Computed values

Within DFT-PBEsol, Hf at the coincidence interface of Mo(110) with bcc Ta(110) (one solute atom per 0.63 nm², matched at 9:8 surface cells, rotated by 19.5°, Ta strained by 1.1% and 1.1%) (remark: not checked against measurements; an idealized interface, with no sites tried inside the Ta; an atom of the conductor has entered the other material) is found to have a segregation energy at the preferred site with respect to the substitutional position in bulk Mo (negative = exothermic) of 0.13 eV.